Relaxed structures from a DFT study of these cases:
- a 2-atom Ru cluster on Si(100)-(2×1), with one OH and one H on each dimer, and every OH on the same side of the row
- a single Ru adatom on Si(100)-(2×1), with one OH and one H on each dimer, and every OH on the same side of the row
- a 3-atom Ru cluster on Si(100)-(2×1), with one OH and one H on each dimer, and every OH on the same side of the row

They can include metastable forms and reference structures, such as a clean host or a free molecule. Learned potentials proposed many of the starting structures, and made any amorphous part.

A slab (H24O4RuSi56, net moment 2 μB), relaxed in r2SCAN+rVV10 with the first 32 atoms held:
85
Lattice="10.8715 0 0 0 10.8715 0 0 0 29.5" pbc="T T F"
H 0.806 0.806 2.006
H 6.239 0.804 2
H 1.912 1.912 2.006
H 7.35 1.914 2
H 3.524 3.524 2.006
H 8.957 3.522 2
H 4.63 4.63 2.006
H 10.068 4.632 2
H 0.804 6.239 2
H 6.242 6.242 2.006
H 7.348 7.348 2.006
H 1.914 7.35 2
H 3.522 8.957 2
H 8.959 8.959 2.006
H 4.632 10.068 2
H 10.066 10.066 2.006
Si 0 0 2.928
Si 5.436 0 2.928
Si 2.718 2.718 2.928
Si 8.154 2.718 2.928
Si 0 5.436 2.928
Si 5.436 5.436 2.928
Si 2.718 8.154 2.928
Si 8.154 8.154 2.928
Si 4.077 1.359 4.287
Si 9.513 1.359 4.287
Si 1.359 4.077 4.287
Si 6.795 4.077 4.287
Si 4.077 6.795 4.287
Si 9.513 6.795 4.287
Si 1.359 9.513 4.287
Si 6.795 9.513 4.287
Si 5.467 2.689 5.639
Si 10.842 2.74 5.641
Si 8.172 5.424 5.646
Si 2.696 5.457 5.641
Si 0.033 8.128 5.647
Si 5.405 8.189 5.638
Si 2.746 10.84 5.643
Si 8.128 0.024 5.653
Si 1.372 1.365 6.914
Si 4.078 4.066 6.903
Si 6.748 6.786 6.927
Si 9.515 9.508 6.912
Si 6.79 1.353 7.087
Si 9.504 4.078 7.066
Si 1.362 6.794 7.078
Si 4.088 9.516 7.084
Si 2.747 2.698 8.229
Si 5.415 5.411 8.246
Si 8.183 8.053 8.218
Si 0.031 0.037 8.264
Si 8.147 2.729 8.465
Si 0.003 5.421 8.452
Si 2.721 8.155 8.466
Si 5.468 10.84 8.493
Ru 9.386 9.571 9.571
Si 4.017 1.405 9.72
Si 1.445 3.995 9.674
Si 6.718 4.138 9.721
Si 4.138 6.717 9.716
Si 9.546 1.351 9.782
Si 9.486 6.805 9.795
Si 1.314 9.537 9.799
Si 6.886 9.565 9.94
Si 0.528 2.242 10.947
Si 4.925 3.209 10.933
Si 3.205 4.917 10.928
Si 5.94 7.631 10.923
Si 2.211 0.518 10.953
Si 7.629 5.92 10.952
Si 10.641 8.353 11.104
O 6.98 10.533 11.377
Si 8.622 10.765 11.404
H 5.293 2.851 12.336
H 2.594 0.169 12.355
H 7.977 5.529 12.352
O 0.084 2.736 12.466
O 2.631 5.272 12.452
O 5.444 8.05 12.459
H 10.76 8.24 12.58
H 5.759 8.919 12.735
H 9.087 0.109 12.795
H 0.633 3.426 12.854
H 3.188 5.836 12.998

A slab (H24O4RuSi56), relaxed in r2SCAN+rVV10 with the first 32 atoms held:
85
Lattice="10.8715 0 0 0 10.8715 0 0 0 29.5" pbc="T T F"
H 0.806 0.806 2.006
H 6.239 0.804 2
H 1.912 1.912 2.006
H 7.35 1.914 2
H 3.524 3.524 2.006
H 8.957 3.522 2
H 4.63 4.63 2.006
H 10.068 4.632 2
H 0.804 6.239 2
H 6.242 6.242 2.006
H 7.348 7.348 2.006
H 1.914 7.35 2
H 3.522 8.957 2
H 8.959 8.959 2.006
H 4.632 10.068 2
H 10.066 10.066 2.006
Si 0 0 2.928
Si 5.436 0 2.928
Si 2.718 2.718 2.928
Si 8.154 2.718 2.928
Si 0 5.436 2.928
Si 5.436 5.436 2.928
Si 2.718 8.154 2.928
Si 8.154 8.154 2.928
Si 4.077 1.359 4.287
Si 9.513 1.359 4.287
Si 1.359 4.077 4.287
Si 6.795 4.077 4.287
Si 4.077 6.795 4.287
Si 9.513 6.795 4.287
Si 1.359 9.513 4.287
Si 6.795 9.513 4.287
Si 5.455 2.68 5.631
Si 8.185 5.413 5.649
Si 2.691 5.462 5.644
Si 0.026 8.127 5.641
Si 5.414 8.187 5.632
Si 2.738 10.858 5.637
Si 8.137 0.017 5.661
Si 10.838 2.746 5.652
Si 1.352 1.359 6.919
Si 4.063 4.054 6.893
Si 6.773 6.786 6.911
Si 9.528 9.5 6.944
Si 6.763 1.334 7.078
Si 9.496 4.073 7.106
Si 1.346 6.799 7.083
Si 4.085 9.524 7.055
Si 2.671 2.756 8.239
Si 5.452 5.376 8.197
Si 8.078 8.18 8.226
Si 0.072 10.84 8.295
Si 2.755 8.153 8.426
Si 5.382 0.009 8.501
Si 8.113 2.683 8.464
Si 10.82 5.488 8.502
Si 4.147 6.679 9.599
Si 9.403 1.095 9.654
Si 3.988 1.49 9.693
Si 1.399 4.04 9.749
Si 6.737 4.147 9.723
Si 9.423 6.939 9.841
Si 1.43 9.581 9.772
Ru 8.977 9.653 9.862
Si 6.584 9.604 10.101
Si 4.927 3.25 10.924
Si 3.237 4.972 10.892
Si 2.314 0.523 11.009
O 10.03 1.883 10.99
Si 7.601 5.957 10.958
Si 5.797 7.561 10.982
Si 10.652 8.568 11.059
Si 0.733 2.324 11.235
O 6.588 10.591 11.571
Si 8.209 10.542 11.72
H 5.265 2.872 12.329
H 2.808 0.099 12.353
H 7.957 5.544 12.35
O 2.954 5.64 12.405
O 5.212 7.798 12.517
H 0.065 8.268 12.49
H 0.807 2.824 12.642
H 4.484 7.211 12.761
H 8.626 0.234 13.027
H 2.537 5.074 13.061

A slab (H24O4RuSi56), relaxed in PBEsol with the first 32 atoms held:
85
Lattice="10.8715 0 0 0 10.8715 0 0 0 29.5" pbc="T T F"
H 0.806 0.806 2.006
H 6.239 0.804 2
H 1.912 1.912 2.006
H 7.35 1.914 2
H 3.524 3.524 2.006
H 8.957 3.522 2
H 4.63 4.63 2.006
H 10.068 4.632 2
H 0.804 6.239 2
H 6.242 6.242 2.006
H 7.348 7.348 2.006
H 1.914 7.35 2
H 3.522 8.957 2
H 8.959 8.959 2.006
H 4.632 10.068 2
H 10.066 10.066 2.006
Si 0 0 2.928
Si 5.436 0 2.928
Si 2.718 2.718 2.928
Si 8.154 2.718 2.928
Si 0 5.436 2.928
Si 5.436 5.436 2.928
Si 2.718 8.154 2.928
Si 8.154 8.154 2.928
Si 4.077 1.359 4.287
Si 9.513 1.359 4.287
Si 1.359 4.077 4.287
Si 6.795 4.077 4.287
Si 4.077 6.795 4.287
Si 9.513 6.795 4.287
Si 1.359 9.513 4.287
Si 6.795 9.513 4.287
Si 5.458 2.675 5.626
Si 10.838 2.746 5.646
Si 8.194 5.405 5.637
Si 2.689 5.463 5.64
Si 0.018 8.131 5.648
Si 5.411 8.191 5.625
Si 2.745 10.856 5.634
Si 8.136 0.019 5.66
Si 1.349 1.353 6.906
Si 4.053 4.041 6.879
Si 6.762 6.765 6.879
Si 9.503 9.494 6.957
Si 6.763 1.333 7.075
Si 9.502 4.075 7.097
Si 1.347 6.801 7.075
Si 4.1 9.532 7.054
Si 2.661 2.754 8.232
Si 5.452 5.357 8.173
Si 8.016 8.168 8.222
Si 0.086 10.831 8.29
Si 8.114 2.693 8.446
Si 2.765 8.153 8.405
Si 5.401 0.005 8.512
Si 10.817 5.497 8.49
Si 9.412 1.11 9.619
Si 4.162 6.681 9.561
Si 3.99 1.495 9.678
Si 1.387 4.043 9.737
Si 6.743 4.153 9.705
Si 9.419 6.952 9.814
Si 1.455 9.582 9.759
Ru 9.021 9.645 9.772
Si 6.633 9.59 10.089
Si 4.927 3.261 10.896
Si 3.247 4.978 10.859
Si 7.603 5.966 10.931
Si 2.313 0.534 10.993
O 10.006 1.863 11.007
Si 5.803 7.556 10.964
Si 10.666 8.561 11.017
Si 0.725 2.32 11.221
O 6.69 10.572 11.577
Si 8.324 10.516 11.68
H 5.258 2.888 12.317
H 7.969 5.54 12.329
H 2.8 0.115 12.354
O 2.998 5.681 12.378
O 5.167 7.733 12.494
H 0.019 8.302 12.48
H 0.809 2.821 12.64
H 4.422 7.117 12.667
H 8.781 0.152 13.012
H 2.629 5.11 13.07

A slab (H24O4RuSi56), relaxed in rev-vdW-DF2 with the first 32 atoms held:
85
Lattice="10.8715 0 0 0 10.8715 0 0 0 29.5" pbc="T T F"
H 0.806 0.806 2.006
H 6.239 0.804 2
H 1.912 1.912 2.006
H 7.35 1.914 2
H 3.524 3.524 2.006
H 8.957 3.522 2
H 4.63 4.63 2.006
H 10.068 4.632 2
H 0.804 6.239 2
H 6.242 6.242 2.006
H 7.348 7.348 2.006
H 1.914 7.35 2
H 3.522 8.957 2
H 8.959 8.959 2.006
H 4.632 10.068 2
H 10.066 10.066 2.006
Si 0 0 2.928
Si 5.436 0 2.928
Si 2.718 2.718 2.928
Si 8.154 2.718 2.928
Si 0 5.436 2.928
Si 5.436 5.436 2.928
Si 2.718 8.154 2.928
Si 8.154 8.154 2.928
Si 4.077 1.359 4.287
Si 9.513 1.359 4.287
Si 1.359 4.077 4.287
Si 6.795 4.077 4.287
Si 4.077 6.795 4.287
Si 9.513 6.795 4.287
Si 1.359 9.513 4.287
Si 6.795 9.513 4.287
Si 5.454 2.68 5.642
Si 0.027 8.127 5.647
Si 5.414 8.188 5.643
Si 2.737 10.859 5.647
Si 8.138 0.016 5.673
Si 10.838 2.746 5.661
Si 8.184 5.415 5.658
Si 2.692 5.461 5.654
Si 1.352 1.36 6.94
Si 4.063 4.055 6.915
Si 6.773 6.788 6.933
Si 9.533 9.498 6.962
Si 6.761 1.334 7.096
Si 9.494 4.073 7.122
Si 1.345 6.799 7.099
Si 4.086 9.525 7.073
Si 5.454 5.377 8.229
Si 2.668 2.759 8.268
Si 8.081 8.185 8.259
Si 0.072 10.838 8.325
Si 5.379 0.011 8.53
Si 8.109 2.687 8.488
Si 10.816 5.49 8.525
Si 2.754 8.152 8.45
Si 4.147 6.683 9.637
Si 9.39 1.093 9.684
Si 3.981 1.491 9.73
Si 1.388 4.039 9.784
Si 6.737 4.147 9.764
Si 1.429 9.578 9.809
Si 9.422 6.934 9.882
Ru 8.972 9.653 9.926
Si 6.576 9.623 10.152
Si 3.23 4.974 10.933
O 10.001 1.89 11.041
Si 4.925 3.248 10.971
Si 7.6 5.954 11.01
Si 5.795 7.569 11.033
Si 2.308 0.521 11.057
Si 10.663 8.553 11.113
Si 0.721 2.328 11.284
O 6.582 10.629 11.631
Si 8.215 10.556 11.802
H 2.811 0.091 12.407
H 5.267 2.865 12.385
H 7.964 5.534 12.409
O 2.938 5.66 12.455
H 0.094 8.236 12.547
O 5.198 7.806 12.577
H 0.789 2.838 12.698
H 4.464 7.208 12.821
H 8.62 0.257 13.121
H 2.516 5.092 13.122

A slab (H24O4Ru2Si56), relaxed in r2SCAN+rVV10 with the first 32 atoms held:
86
Lattice="10.8715 0 0 0 10.8715 0 0 0 29.5" pbc="T T F"
H 0.806 0.806 2.006
H 6.239 0.804 2
H 1.912 1.912 2.006
H 7.35 1.914 2
H 3.524 3.524 2.006
H 8.957 3.522 2
H 4.63 4.63 2.006
H 10.068 4.632 2
H 0.804 6.239 2
H 6.242 6.242 2.006
H 7.348 7.348 2.006
H 1.914 7.35 2
H 3.522 8.957 2
H 8.959 8.959 2.006
H 4.632 10.068 2
H 10.066 10.066 2.006
Si 0 0 2.928
Si 5.436 0 2.928
Si 2.718 2.718 2.928
Si 8.154 2.718 2.928
Si 0 5.436 2.928
Si 5.436 5.436 2.928
Si 2.718 8.154 2.928
Si 8.154 8.154 2.928
Si 4.077 1.359 4.287
Si 9.513 1.359 4.287
Si 1.359 4.077 4.287
Si 6.795 4.077 4.287
Si 4.077 6.795 4.287
Si 9.513 6.795 4.287
Si 1.359 9.513 4.287
Si 6.795 9.513 4.287
Si 2.694 0.005 5.633
Si 5.47 2.682 5.635
Si 10.844 2.749 5.639
Si 8.154 5.465 5.63
Si 5.405 8.184 5.638
Si 2.71 5.443 5.653
Si 0.037 8.116 5.666
Si 8.158 10.867 5.656
Si 4.099 4.053 6.923
Si 6.777 6.824 6.948
Si 6.812 1.341 7.05
Si 1.339 1.387 6.954
Si 9.542 4.163 7.013
Si 4.002 9.492 7.017
Si 9.525 9.494 6.957
Si 1.38 6.775 7.1
Si 5.488 5.373 8.246
Si 2.777 2.684 8.269
Si 8.217 2.811 8.347
Si 8.206 8.069 8.324
Si 0.096 10.807 8.308
Si 5.348 10.809 8.373
Si 0.055 5.393 8.501
Si 2.765 8.105 8.491
Ru 8.769 10.263 9.478
Ru 6.662 1.508 9.746
Si 9.678 1.535 9.662
Si 1.513 3.99 9.735
Si 6.797 4.122 9.747
Si 4.201 6.661 9.691
Si 6.633 9.382 9.729
Si 4.035 1.366 9.757
Si 9.5 6.77 9.781
Si 1.388 9.524 9.781
Si 10.208 8.821 10.689
Si 3.354 4.857 10.918
Si 2.244 0.473 10.996
Si 0.584 2.265 11.015
Si 5.061 3.101 11.025
Si 7.683 5.91 10.995
Si 5.894 7.574 11.034
Si 7.862 0.421 11.272
H 10.2 8.834 12.195
H 2.587 0.134 12.409
H 8.026 5.553 12.405
O 0.27 2.828 12.55
H 5.244 2.922 12.495
O 3.045 5.399 12.468
O 5.396 7.93 12.572
O 8.171 0.337 12.872
H 4.705 7.353 12.919
H 2.478 4.839 13.008
H 10.499 2.334 13.068
H 8.697 10.45 13.155

A slab (H24O4Ru2Si56), relaxed in r2SCAN+rVV10 with the first 32 atoms held:
86
Lattice="10.8715 0 0 0 10.8715 0 0 0 29.5" pbc="T T F"
H 0.806 0.806 2.006
H 6.239 0.804 2
H 1.912 1.912 2.006
H 7.35 1.914 2
H 3.524 3.524 2.006
H 8.957 3.522 2
H 4.63 4.63 2.006
H 10.068 4.632 2
H 0.804 6.239 2
H 6.242 6.242 2.006
H 7.348 7.348 2.006
H 1.914 7.35 2
H 3.522 8.957 2
H 8.959 8.959 2.006
H 4.632 10.068 2
H 10.066 10.066 2.006
Si 0 0 2.928
Si 5.436 0 2.928
Si 2.718 2.718 2.928
Si 8.154 2.718 2.928
Si 0 5.436 2.928
Si 5.436 5.436 2.928
Si 2.718 8.154 2.928
Si 8.154 8.154 2.928
Si 4.077 1.359 4.287
Si 9.513 1.359 4.287
Si 1.359 4.077 4.287
Si 6.795 4.077 4.287
Si 4.077 6.795 4.287
Si 9.513 6.795 4.287
Si 1.359 9.513 4.287
Si 6.795 9.513 4.287
Si 8.138 0.008 5.641
Si 0.021 2.723 5.601
Si 5.428 2.723 5.6
Si 5.403 8.175 5.638
Si 8.166 5.433 5.651
Si 2.687 5.462 5.657
Si 0.009 8.136 5.693
Si 2.763 10.826 5.67
Si 1.36 1.352 6.913
Si 4.064 4.063 6.923
Si 6.773 6.816 6.935
Si 6.746 1.37 6.96
Si 9.645 4.127 6.999
Si 9.441 9.496 7.005
Si 1.383 6.8 7.132
Si 4.126 9.502 7.143
Si 2.809 2.601 8.235
Si 8.133 2.876 8.192
Si 5.396 5.461 8.221
Si 10.772 0.107 8.252
Si 8.115 8.047 8.379
Si 0.076 5.371 8.531
Si 5.715 10.659 8.496
Si 2.675 8.21 8.567
Si 6.784 4.181 9.567
Si 4.096 1.243 9.682
Ru 6.676 1.697 9.652
Si 1.494 3.857 9.696
Ru 7.859 10.034 9.674
Si 9.179 1.122 9.781
Si 4.133 6.688 9.764
Si 9.46 6.744 9.755
Si 1.112 9.639 9.768
Si 9.862 8.884 10.663
Si 3.314 4.761 10.841
Si 5.07 3.05 10.924
Si 2.319 0.386 11.012
O 10.062 1.779 11.01
Si 7.739 5.723 11.004
Si 0.774 2.215 11.228
Si 6.484 9.188 11.178
Si 5.772 7.022 11.475
Si 7.168 0.625 11.601
H 9.983 8.838 12.158
H 8.18 5.157 12.312
O 6.072 10.367 12.256
H 2.764 10.762 12.348
H 5.274 2.977 12.409
O 2.965 5.194 12.432
H 0.835 2.768 12.615
H 7.968 1.067 12.77
H 2.424 4.583 12.942
H 4.369 6.204 13.03
O 5.209 6.694 12.978

A slab (H24O4Ru2Si56), relaxed in PBEsol with the first 32 atoms held:
86
Lattice="10.8715 0 0 0 10.8715 0 0 0 29.5" pbc="T T F"
H 0.806 0.806 2.006
H 6.239 0.804 2
H 1.912 1.912 2.006
H 7.35 1.914 2
H 3.524 3.524 2.006
H 8.957 3.522 2
H 4.63 4.63 2.006
H 10.068 4.632 2
H 0.804 6.239 2
H 6.242 6.242 2.006
H 7.348 7.348 2.006
H 1.914 7.35 2
H 3.522 8.957 2
H 8.959 8.959 2.006
H 4.632 10.068 2
H 10.066 10.066 2.006
Si 0 0 2.928
Si 5.436 0 2.928
Si 2.718 2.718 2.928
Si 8.154 2.718 2.928
Si 0 5.436 2.928
Si 5.436 5.436 2.928
Si 2.718 8.154 2.928
Si 8.154 8.154 2.928
Si 4.077 1.359 4.287
Si 9.513 1.359 4.287
Si 1.359 4.077 4.287
Si 6.795 4.077 4.287
Si 4.077 6.795 4.287
Si 9.513 6.795 4.287
Si 1.359 9.513 4.287
Si 6.795 9.513 4.287
Si 8.135 0.011 5.64
Si 0.025 2.721 5.594
Si 5.43 2.721 5.595
Si 8.167 5.431 5.646
Si 5.401 8.176 5.631
Si 2.685 5.465 5.654
Si -0.001 8.144 5.699
Si 2.768 10.823 5.665
Si 1.367 1.35 6.903
Si 4.062 4.059 6.912
Si 6.769 6.812 6.922
Si 6.739 1.364 6.958
Si 9.66 4.137 6.984
Si 9.423 9.507 7.021
Si 1.382 6.806 7.123
Si 4.129 9.501 7.137
Si 10.774 0.121 8.248
Si 2.824 2.588 8.226
Si 8.149 2.874 8.158
Si 5.402 5.449 8.206
Si 8.104 8.033 8.38
Si 0.088 5.372 8.522
Si 5.729 10.627 8.49
Si 2.672 8.216 8.555
Si 6.802 4.175 9.55
Ru 6.689 1.692 9.611
Ru 7.872 10.036 9.64
Si 4.118 1.219 9.655
Si 1.497 3.844 9.673
Si 4.128 6.681 9.73
Si 9.473 6.744 9.744
Si 9.177 1.131 9.768
Si 1.113 9.642 9.756
Si 9.848 8.903 10.634
Si 3.334 4.736 10.8
Si 5.094 3.039 10.891
Si 2.33 0.388 10.989
O 10.052 1.778 11.023
Si 7.743 5.73 10.983
Si 6.464 9.162 11.115
Si 0.782 2.208 11.207
Si 5.758 6.995 11.443
Si 7.157 0.605 11.563
H 9.973 8.851 12.14
O 6.051 10.34 12.212
H 8.177 5.173 12.312
H 2.77 10.769 12.341
H 5.305 2.978 12.387
O 3.003 5.176 12.407
H 0.857 2.772 12.604
H 7.952 1.041 12.754
H 2.464 4.551 12.923
O 5.182 6.67 12.948
H 4.34 6.144 12.965

A slab (H24O4Ru2Si56), relaxed in rev-vdW-DF2 with the first 32 atoms held:
86
Lattice="10.8715 0 0 0 10.8715 0 0 0 29.5" pbc="T T F"
H 0.806 0.806 2.006
H 6.239 0.804 2
H 1.912 1.912 2.006
H 7.35 1.914 2
H 3.524 3.524 2.006
H 8.957 3.522 2
H 4.63 4.63 2.006
H 10.068 4.632 2
H 0.804 6.239 2
H 6.242 6.242 2.006
H 7.348 7.348 2.006
H 1.914 7.35 2
H 3.522 8.957 2
H 8.959 8.959 2.006
H 4.632 10.068 2
H 10.066 10.066 2.006
Si 0 0 2.928
Si 5.436 0 2.928
Si 2.718 2.718 2.928
Si 8.154 2.718 2.928
Si 0 5.436 2.928
Si 5.436 5.436 2.928
Si 2.718 8.154 2.928
Si 8.154 8.154 2.928
Si 4.077 1.359 4.287
Si 9.513 1.359 4.287
Si 1.359 4.077 4.287
Si 6.795 4.077 4.287
Si 4.077 6.795 4.287
Si 9.513 6.795 4.287
Si 1.359 9.513 4.287
Si 6.795 9.513 4.287
Si 0.024 2.722 5.61
Si 5.427 2.724 5.611
Si 5.402 8.175 5.645
Si 8.14 0.006 5.653
Si 8.165 5.433 5.66
Si 2.688 5.462 5.668
Si 0.007 8.138 5.706
Si 2.765 10.825 5.679
Si 1.361 1.349 6.932
Si 4.063 4.062 6.945
Si 6.742 1.367 6.979
Si 9.651 4.133 7.011
Si 6.77 6.816 6.952
Si 9.437 9.496 7.033
Si 1.385 6.803 7.151
Si 4.129 9.503 7.16
Si 8.136 2.877 8.207
Si 10.777 0.107 8.285
Si 2.812 2.595 8.264
Si 5.394 5.463 8.25
Si 8.103 8.046 8.412
Si 5.721 10.647 8.527
Si 0.075 5.375 8.557
Si 2.677 8.217 8.596
Si 6.789 4.183 9.599
Si 4.099 1.231 9.716
Ru 6.669 1.705 9.701
Si 1.486 3.851 9.723
Ru 7.864 10.039 9.72
Si 9.183 1.139 9.813
Si 4.136 6.695 9.802
Si 9.463 6.751 9.795
Si 1.117 9.641 9.813
Si 9.868 8.892 10.723
Si 3.303 4.764 10.872
Si 5.064 3.055 10.976
Si 2.327 0.385 11.069
O 10.051 1.794 11.072
Si 7.752 5.712 11.053
Si 6.481 9.183 11.231
Si 0.78 2.223 11.284
Si 5.776 7.007 11.528
Si 7.168 0.646 11.667
H 10 8.832 12.227
O 6.076 10.366 12.326
H 8.201 5.128 12.362
H 2.782 10.755 12.409
H 5.27 2.985 12.47
O 2.941 5.213 12.474
H 0.842 2.795 12.675
H 7.968 1.085 12.852
H 2.393 4.597 12.991
O 5.207 6.688 13.045
H 4.35 6.202 13.093

A slab (H24O4Ru3Si56), relaxed in r2SCAN+rVV10 with the first 32 atoms held:
87
Lattice="10.8715 0 0 0 10.8715 0 0 0 29.5" pbc="T T F"
H 0.806 0.806 2.006
H 6.239 0.804 2
H 1.912 1.912 2.006
H 7.35 1.914 2
H 3.524 3.524 2.006
H 8.957 3.522 2
H 4.63 4.63 2.006
H 10.068 4.632 2
H 0.804 6.239 2
H 6.242 6.242 2.006
H 7.348 7.348 2.006
H 1.914 7.35 2
H 3.522 8.957 2
H 8.959 8.959 2.006
H 4.632 10.068 2
H 10.066 10.066 2.006
Si 0 0 2.928
Si 5.436 0 2.928
Si 2.718 2.718 2.928
Si 8.154 2.718 2.928
Si 0 5.436 2.928
Si 5.436 5.436 2.928
Si 2.718 8.154 2.928
Si 8.154 8.154 2.928
Si 4.077 1.359 4.287
Si 9.513 1.359 4.287
Si 1.359 4.077 4.287
Si 6.795 4.077 4.287
Si 4.077 6.795 4.287
Si 9.513 6.795 4.287
Si 1.359 9.513 4.287
Si 6.795 9.513 4.287
Si 10.834 2.761 5.623
Si 8.162 5.438 5.62
Si 2.725 10.851 5.628
Si 5.466 2.7 5.654
Si 2.709 5.448 5.658
Si 0.026 8.12 5.652
Si 5.43 8.173 5.667
Si 8.139 10.869 5.653
Si 1.431 1.474 6.882
Si 9.557 9.523 6.933
Si 4.139 4.122 6.953
Si 9.501 4.116 7.027
Si 6.867 6.831 6.965
Si 6.809 1.34 7.068
Si 1.374 6.796 7.09
Si 4.019 9.489 7.06
Si 0.113 0.058 8.091
Si 2.778 2.755 8.259
Si 5.503 5.475 8.291
Si 5.283 0.058 8.398
Si 8.197 2.76 8.409
Si 8.36 7.936 8.393
Si 0.051 5.375 8.452
Si 2.678 8.159 8.526
Si 6.81 9.487 9.449
Ru 9.427 9.907 9.526
Si 1.437 3.959 9.734
Si 6.721 4.068 9.744
Si 1.136 9.541 9.73
Ru 7.274 0.821 9.77
Si 3.906 1.366 9.769
Si 9.547 1.4 9.776
Si 4.174 6.732 9.773
Si 9.584 6.444 10.058
Ru 7.914 7.987 10.789
Si 4.906 3.136 10.945
Si 3.229 4.906 10.918
Si 2.099 0.439 10.958
Si 0.487 2.227 11.019
Si 7.744 5.562 11.22
Si 10.296 8.472 11.168
Si 5.817 7.349 11.397
Si 8.109 10.327 11.489
H 2.52 0.061 12.342
H 5.266 2.831 12.362
O 2.874 5.461 12.461
H 0.096 8.55 12.494
O 0.181 2.798 12.552
H 7.961 4.975 12.571
H 4.259 6.819 12.93
O 5.121 7.264 12.875
O 8.516 0.03 12.991
H 10.389 2.304 13.047
H 2.297 4.909 12.998
H 8.598 10.219 13.665

A slab (H24O4Ru3Si56), relaxed in r2SCAN+rVV10 with the first 32 atoms held:
87
Lattice="10.8715 0 0 0 10.8715 0 0 0 29.5" pbc="T T F"
H 0.806 0.806 2.006
H 6.239 0.804 2
H 1.912 1.912 2.006
H 7.35 1.914 2
H 3.524 3.524 2.006
H 8.957 3.522 2
H 4.63 4.63 2.006
H 10.068 4.632 2
H 0.804 6.239 2
H 6.242 6.242 2.006
H 7.348 7.348 2.006
H 1.914 7.35 2
H 3.522 8.957 2
H 8.959 8.959 2.006
H 4.632 10.068 2
H 10.066 10.066 2.006
Si 0 0 2.928
Si 5.436 0 2.928
Si 2.718 2.718 2.928
Si 8.154 2.718 2.928
Si 0 5.436 2.928
Si 5.436 5.436 2.928
Si 2.718 8.154 2.928
Si 8.154 8.154 2.928
Si 4.077 1.359 4.287
Si 9.513 1.359 4.287
Si 1.359 4.077 4.287
Si 6.795 4.077 4.287
Si 4.077 6.795 4.287
Si 9.513 6.795 4.287
Si 1.359 9.513 4.287
Si 6.795 9.513 4.287
Si 10.852 2.749 5.64
Si 8.159 5.436 5.63
Si 2.697 5.452 5.649
Si 5.39 8.185 5.632
Si 2.779 10.841 5.644
Si 8.162 10.843 5.643
Si 5.468 2.692 5.653
Si 10.854 8.144 5.67
Si 1.428 1.4 6.878
Si 4.118 4.098 6.935
Si 6.804 6.851 6.9
Si 6.959 1.411 7.023
Si 9.54 4.155 7.045
Si 9.511 9.547 7.028
Si 1.315 6.772 7.059
Si 4.067 9.471 7.126
Si 0.084 0.107 8.226
Si 2.773 2.721 8.243
Si 5.421 5.527 8.246
Si 8.148 8.091 8.344
Si 8.27 2.76 8.446
Si 0.032 5.407 8.515
Si 2.581 8.154 8.456
Si 5.58 10.229 8.841
Ru 6.023 1.62 9.224
Si 6.687 4.141 9.64
Ru 6.075 8.116 9.602
Ru 8.034 10.261 9.622
Si 9.502 1.195 9.688
Si 1.497 3.975 9.741
Si 4.1 6.851 9.684
Si 1.133 9.565 9.738
Si 9.45 6.773 9.771
Si 3.85 1.423 9.906
Si 9.86 8.959 10.651
Si 3.276 5.016 10.862
Si 4.905 3.233 10.994
Si 2.213 0.307 11.08
O 10.163 1.846 11.06
Si 7.879 5.583 11.061
Si 7.12 0.888 11.162
Si 0.861 2.269 11.295
Si 6.884 9.336 11.41
Si 6.304 7.201 11.794
H 7.715 1.936 12.03
H 10.054 8.945 12.136
H 8.514 4.834 12.19
O 6.329 10.696 12.203
H 5.348 3.043 12.406
O 2.949 5.472 12.444
H 2.738 10.724 12.399
H 0.988 2.81 12.684
H 4.495 6.355 12.948
H 2.477 4.851 13.008
O 5.36 6.786 13.055

A slab (H24O4Ru3Si56), relaxed in PBEsol with the first 32 atoms held:
87
Lattice="10.8715 0 0 0 10.8715 0 0 0 29.5" pbc="T T F"
H 0.806 0.806 2.006
H 6.239 0.804 2
H 1.912 1.912 2.006
H 7.35 1.914 2
H 3.524 3.524 2.006
H 8.957 3.522 2
H 4.63 4.63 2.006
H 10.068 4.632 2
H 0.804 6.239 2
H 6.242 6.242 2.006
H 7.348 7.348 2.006
H 1.914 7.35 2
H 3.522 8.957 2
H 8.959 8.959 2.006
H 4.632 10.068 2
H 10.066 10.066 2.006
Si 0 0 2.928
Si 5.436 0 2.928
Si 2.718 2.718 2.928
Si 8.154 2.718 2.928
Si 0 5.436 2.928
Si 5.436 5.436 2.928
Si 2.718 8.154 2.928
Si 8.154 8.154 2.928
Si 4.077 1.359 4.287
Si 9.513 1.359 4.287
Si 1.359 4.077 4.287
Si 6.795 4.077 4.287
Si 4.077 6.795 4.287
Si 9.513 6.795 4.287
Si 1.359 9.513 4.287
Si 6.795 9.513 4.287
Si 10.845 2.755 5.638
Si 8.155 5.44 5.626
Si 2.696 5.451 5.646
Si 5.381 8.194 5.627
Si 2.78 10.837 5.636
Si 8.17 10.835 5.635
Si 5.476 2.688 5.653
Si 10.847 8.149 5.672
Si 1.442 1.416 6.857
Si 4.133 4.108 6.926
Si 6.805 6.869 6.887
Si 6.978 1.403 7.014
Si 9.538 4.165 7.042
Si 9.515 9.561 7.04
Si 1.304 6.764 7.05
Si 4.06 9.473 7.129
Si 0.112 0.115 8.212
Si 2.787 2.73 8.225
Si 5.431 5.543 8.237
Si 8.143 8.096 8.337
Si 8.292 2.751 8.449
Si 2.569 8.148 8.442
Si 0.026 5.41 8.523
Si 5.575 10.282 8.802
Ru 6.044 1.672 9.196
Ru 6.046 8.149 9.521
Ru 8.023 10.291 9.531
Si 6.688 4.13 9.609
Si 9.533 1.19 9.679
Si 1.502 3.965 9.729
Si 4.094 6.853 9.668
Si 1.114 9.536 9.721
Si 9.424 6.77 9.774
Si 3.851 1.387 9.851
Si 9.809 8.985 10.605
Si 3.304 4.995 10.829
Si 2.227 0.265 11.037
Si 4.892 3.188 10.954
Si 7.84 5.576 11.05
Si 7.135 0.915 11.114
O 10.183 1.809 11.083
Si 0.902 2.234 11.272
Si 6.904 9.334 11.333
Si 6.243 7.199 11.698
H 7.757 1.958 11.994
H 10.002 9.022 12.102
H 8.466 4.849 12.213
O 6.38 10.695 12.167
H 5.354 3.007 12.375
O 3.002 5.462 12.428
H 2.776 10.696 12.365
H 1.051 2.771 12.675
H 4.441 6.354 12.878
H 2.56 4.817 13.008
O 5.289 6.859 12.982
